Computed values

Task: estimate the PBEsol result for TaRuCoMg (F-43m, cubic) (with the lattice vectors of TaRuCoZn) (remark: doubtful).
Answer: ⟨ρλ⟩ (orientational average) 44.54 10⁻¹⁶ Ω m²

Task: estimate the PBEsol result for YAgP (P-6m2).
Answer: ⟨ρλ⟩ (orientational average) 14.64 10⁻¹⁶ Ω m², bulk resistivity × MFP, basal plane 15.60 10⁻¹⁶ Ω m², ρ0 × λ (∥ c) 13.04 10⁻¹⁶ Ω m², Voigt-Reuss-Hill Poisson ratio ν_VRH 0.304, speed of sound (longitudinal, polycrystalline) 5.042 km/s and S-wave velocity of the polycrystalline material 2.674 km/s

Q: What does PBEsol give for WAlC2 (P3m1)?
A: The ⟨ρλ⟩ (orientational average) is 15.30 10⁻¹⁶ Ω m², the bulk resistivity × MFP, basal plane is 17.34 10⁻¹⁶ Ω m², the ρ0 × λ (∥ c) is 12.38 10⁻¹⁶ Ω m², the Voigt-Reuss-Hill Poisson ratio ν_VRH is 0.362, the speed of sound (longitudinal, polycrystalline) is 5.862 km/s and the S-wave velocity of the polycrystalline material is 2.729 km/s.

Task: estimate the PBEsol result for Sr2MgZn (R3m, rhombohedral).
Answer: ⟨ρλ⟩ (orientational average) 16.71 10⁻¹⁶ Ω m², bulk resistivity × MFP, basal plane 15.52 10⁻¹⁶ Ω m², ρ0 × λ (∥ c) 19.73 10⁻¹⁶ Ω m², Voigt-Reuss-Hill Poisson ratio ν_VRH 0.379, speed of sound (longitudinal, polycrystalline) 2.801 km/s and S-wave velocity of the polycrystalline material 1.236 km/s

Task: estimate the PBEsol result for Hf2ZnN (R-3m).
Answer: ⟨ρλ⟩ (orientational average) 14.69 10⁻¹⁶ Ω m², bulk resistivity × MFP, basal plane 13.03 10⁻¹⁶ Ω m², ρ0 × λ (∥ c) 19.72 10⁻¹⁶ Ω m², Voigt-Reuss-Hill Poisson ratio ν_VRH 0.255, speed of sound (longitudinal, polycrystalline) 4.775 km/s and S-wave velocity of the polycrystalline material 2.737 km/s

Q: What does PBEsol give for PdNiSi2 (P4/mmm) (remark: doubtful: it relaxed to a cell whose proportions differ from the given one's by over 8%)?
A: The ⟨ρλ⟩ (orientational average) is 9.402 10⁻¹⁶ Ω m², the bulk resistivity × MFP, basal plane is 9.453 10⁻¹⁶ Ω m², the ρ0 × λ (∥ c) is 9.301 10⁻¹⁶ Ω m², the Voigt-Reuss-Hill Poisson ratio ν_VRH is 0.456, the speed of sound (longitudinal, polycrystalline) is 5.236 km/s and the S-wave velocity of the polycrystalline material is 1.493 km/s.

Q: What does PBEsol give for Sc2GeS (R-3m, rhombohedral)?
A: The ⟨ρλ⟩ (orientational average) is 26.17 10⁻¹⁶ Ω m², the bulk resistivity × MFP, basal plane is 22.22 10⁻¹⁶ Ω m², the ρ0 × λ (∥ c) is 40.62 10⁻¹⁶ Ω m², the Voigt-Reuss-Hill Poisson ratio ν_VRH is 0.298, the speed of sound (longitudinal, polycrystalline) is 5.800 km/s and the S-wave velocity of the polycrystalline material is 3.112 km/s.

Task: estimate the PBEsol result for TaNbSn (I4mm).
Answer: ⟨ρλ⟩ (orientational average) 15.86 10⁻¹⁶ Ω m², bulk resistivity × MFP, basal plane 17.71 10⁻¹⁶ Ω m², ρ0 × λ (∥ c) 13.11 10⁻¹⁶ Ω m², Voigt-Reuss-Hill Poisson ratio ν_VRH 0.281, speed of sound (longitudinal, polycrystalline) 4.992 km/s and S-wave velocity of the polycrystalline material 2.756 km/s

Q: What does vdW-DF2 give for Ba2ZnCd (P4/mmm, tetragonal) (remark: doubtful)?
A: The ⟨ρλ⟩ (orientational average) is 16.41 10⁻¹⁶ Ω m².

Task: estimate the PBEsol result for La2Rh (R-3m, rhombohedral) (remark: doubtful: it relaxed to a cell whose proportions differ from the given one's by over 8%).
Answer: ⟨ρλ⟩ (orientational average) 12.22 10⁻¹⁶ Ω m², bulk resistivity × MFP, basal plane 10.73 10⁻¹⁶ Ω m², ρ0 × λ (∥ c) 16.94 10⁻¹⁶ Ω m², Voigt-Reuss-Hill Poisson ratio ν_VRH 0.300, speed of sound (longitudinal, polycrystalline) 2.519 km/s and S-wave velocity of the polycrystalline material 1.347 km/s

Q: What does PBEsol give for TaZnAl2 (P4/mmm, tetragonal)?
A: The ⟨ρλ⟩ (orientational average) is 10.20 10⁻¹⁶ Ω m², the bulk resistivity × MFP, basal plane is 10.07 10⁻¹⁶ Ω m², the ρ0 × λ (∥ c) is 10.47 10⁻¹⁶ Ω m², the Voigt-Reuss-Hill Poisson ratio ν_VRH is 0.258, the speed of sound (longitudinal, polycrystalline) is 5.431 km/s and the S-wave velocity of the polycrystalline material is 3.102 km/s.

Task: estimate the BEEF-vdW result for ScHfP2 (P4/mmm, tetragonal).
Answer: ⟨ρλ⟩ (orientational average) 13.49 10⁻¹⁶ Ω m², bulk resistivity × MFP, basal plane 13.80 10⁻¹⁶ Ω m², ρ0 × λ (∥ c) 12.91 10⁻¹⁶ Ω m², Voigt-Reuss-Hill Poisson ratio ν_VRH 0.237, speed of sound (longitudinal, polycrystalline) 5.906 km/s and S-wave velocity of the polycrystalline material 3.467 km/s

Task: estimate the PBEsol result for Rh3Ni (P-6m2, hexagonal) (remark: not the ground state; doubtful).
Answer: ⟨ρλ⟩ (orientational average) 4.650 10⁻¹⁶ Ω m², bulk resistivity × MFP, basal plane 4.874 10⁻¹⁶ Ω m², ρ0 × λ (∥ c) 4.258 10⁻¹⁶ Ω m², Voigt-Reuss-Hill Poisson ratio ν_VRH 0.330, speed of sound (longitudinal, polycrystalline) 5.930 km/s and S-wave velocity of the polycrystalline material 2.988 km/s

Q: What does PBEsol give for SrZrAg2 (P4/mmm)?
A: The ⟨ρλ⟩ (orientational average) is 12.88 10⁻¹⁶ Ω m², the bulk resistivity × MFP, basal plane is 9.706 10⁻¹⁶ Ω m², the ρ0 × λ (∥ c) is 37.16 10⁻¹⁶ Ω m² and the Voigt-Reuss-Hill Poisson ratio ν_VRH is 0.358.

Task: estimate the PBEsol result for YAuCu (I4mm, tetragonal).
Answer: ⟨ρλ⟩ (orientational average) 14.68 10⁻¹⁶ Ω m², bulk resistivity × MFP, basal plane 14.37 10⁻¹⁶ Ω m², ρ0 × λ (∥ c) 15.34 10⁻¹⁶ Ω m², Voigt-Reuss-Hill Poisson ratio ν_VRH 0.364, speed of sound (longitudinal, polycrystalline) 3.744 km/s and S-wave velocity of the polycrystalline material 1.729 km/s

Task: estimate the PBEsol result for YAuSi (P-6m2, hexagonal).
Answer: ⟨ρλ⟩ (orientational average) 13.01 10⁻¹⁶ Ω m², bulk resistivity × MFP, basal plane 24.96 10⁻¹⁶ Ω m², ρ0 × λ (∥ c) 6.644 10⁻¹⁶ Ω m², Voigt-Reuss-Hill Poisson ratio ν_VRH 0.284, speed of sound (longitudinal, polycrystalline) 4.252 km/s and S-wave velocity of the polycrystalline material 2.336 km/s